Simulation summary

Calculations on the neutral H interstitial in Au2BaO2 in I41/amd (30-site supercell) with r2SCAN+D3(BJ) yield a total spin moment m_s of the cell of 1 μB and a largest local magnetic moment (spin contribution) of 0.151 μB.
Calculations on Zn at the Ta position in anti-CdI2-type Ta2C (on 1 of 18 sublattice sites) with HSE06 hybrid DFT (remark: doubtful: it includes the strain energy of another functional's geometry) yield a substitution energy of 3.36 eV.
Calculations on GaCu2Ca2 in C2/c with PET-MAD-S 1.6 (machine-learned potential) (remark: without LO-TO splitting) yield a highest phonon wavenumber at q = 0 (without LO–TO splitting) of 207 cm-1.
Calculations on a neutral Al-on-Ag antisite in BaAgAlGe2 in I-4m2 (25-atom cell) with AM05 yield a N(E) within ~0.4 eV of E_F of 0.393 states/eV per atom.
With DFT (PBEsol), we obtain for Hf at the In position (site 2 of 5) in Al2In5PAs6 in Imm2 (on 1 of 10 sublattice sites) a computed width of the largest electronic gap close to E_F of 0.540 eV and a computed highest occupied to lowest unoccupied eigenvalue gap of 0.000 eV.
Calculations on the neutral Cr vacancy in CrRb3H6 in Fm-3m (40-site supercell) with DFT-LDA yield a total spin moment m_s of the cell of 8 μB and a largest local magnetic moment (spin contribution) of 2.686 μB.
With PET-MAD-S 1.6+D3(BJ) (machine-learned potential), we obtain for H8N2IBr in P4mm a shear modulus (VRH average) of 8.88 GPa, a Hill Young's modulus E_H of 22.27 GPa, an energy of mixing ΔE_mix (reference states: H4NI and H4NBr, both in space group P4/nmm) of 4.493 meV/atom and a Poisson's ratio ν_H in the Hill approximation of 0.254.
With DFT (PBEsol), we obtain for neutral Au on the Pd site (site 1 of 6) in In4AuPd15 in P4/mmm (pure-element reservoirs, 40-atom supercell) (remark: doubtful) a formation enthalpy of -0.14 eV.